Formula; Space group; Case; Theory; Computed Eg [eV]
ordered Sn0.5Ge1.5Pb3; #119; biaxial ε∥ = +1.5%, (001) plane; v2-sregTM; 0.00
Si5Te6; #12; -; WC; 0.00
Mn4CoAl5; #123; -; PBEsol+DMFT; 0.00
CaPbCl4; #12; -; DD-RSH-CAM; 5.82
Rh4CuZnGa2; P4/mmm; -; hybrid DFT (HSE06); 0.00
LiNbO3-type ZnPbO3; R3c; -; DFT-PBEsol; 0.00
ScSeCl; #59; -; r2SCAN50; 4.95
CaPdO3; #194; -; optB86b-vdW; 1.33
In3Al2P3Sb2; #44; uniaxial strain ε = -1% along [100]; hybrid DFT (HSE06); 1.15
gamma′-TiCo3; -; uniaxial strain ε = +2.4% along [111]; SOGGA11; 0.00
ZrAg3; #221; -; DFT (LDA); 0.00
Co4PdCu; #174; uniaxial strain ε = -0.8% along [11-20]; hybrid DFT (HSE06); 0.00